ReO3-type aluminium trifluoride, -3% biaxial strain parallel to (001)
functional: PET-MAD-S 1.6 (machine-learned potential)
energy relative to the unstrained cell: 24.65 meV/atom
mean in-plane stress, positive in tension: -12.19 GPa

cubic spinel cadmium indium oxide, +1.5% [110] uniaxial strain
functional: CHGNet 0.3.0 (machine-learned potential)
energy relative to the unstrained cell: 0.925 meV/atom
uniaxial stress, positive in tension: 1.372 GPa

Zr2CN in P4/mmm, +2.25% uniaxial strain along [100], other dimensions held
functional: LDA
remark: doubtful: it includes the strain energy of another functional's geometry
energy relative to the unstrained cell: 16.22 meV/atom

ordered AlP0.5As0.5 in R3m, no. 160, -1.5% [1-100] uniaxial strain
functional: GFN1-xTB (tight binding)
energy relative to the unstrained cell: 1.383 meV/atom
uniaxial stress, positive in tension: -1.362 GPa

ordered PbS0.75Se0.125Te0.125 in R-3m, no. 166, -0.5% [0001] uniaxial strain
functional: WC
energy relative to the unstrained cell: 0.108 meV/atom
uniaxial stress, positive in tension: -0.253 GPa

ordered Ga0.5Al0.25In0.25Sb in Pmm2, no. 25, under uniaxial strain of +4.5% in the [010] direction, other dimensions fixed
functional: PBE
remark: doubtful
energy relative to the unstrained cell: 14.99 meV/atom

CaZrO3 (calcium zirconium trioxide) in P3m1, no. 156, +2% (0001) biaxial strain, out-of-plane dimension fixed
functional: LDA
energy relative to the unstrained cell: 12.08 meV/atom
mean in-plane stress, positive in tension: 8.111 GPa

marcasite-type osmium diphosphide in Pnnm, no. 58, -0.8% [010] uniaxial strain
functional: CHGNet 0.3.0+D3(BJ) (machine-learned potential)
energy relative to the unstrained cell: 0.314 meV/atom
uniaxial stress, positive in tension: -0.928 GPa

yavapaiite-type BaGeP2O8, -1% [100] uniaxial strain
functional: PBEsol
energy relative to the unstrained cell: 0.525 meV/atom
uniaxial stress, positive in tension: -0.934 GPa

ZrTiO4 in Cmmm, +2.4% biaxial strain in the (001) plane
functional: LDA
remark: doubtful
energy relative to the unstrained cell: 14.18 meV/atom

LiBGeO4 in I-4, no. 82, -1.2% biaxial strain parallel to (001)
functional: r2SCAN+D3(BJ)
energy relative to the unstrained cell: 1.227 meV/atom
mean in-plane stress, positive in tension: -1.660 GPa

SnSb2Te4, 2D sheet, under an in-plane biaxial strain of +1.2%
functional: PET-OMAD-S (machine-learned potential)
energy relative to the unstrained cell: 1.371 meV/atom
mean in-plane stress, positive in tension: 0.787 N/m